At the optB88-vdW level, ordered ScSe0.75S0.25 (Pm-3m, no. 221) (remark: doubtful: it includes the strain energy of another functional's geometry) shows a mixing energy relative to ScS and ScSe in the Fm-3m structure of 23.51 meV per atom.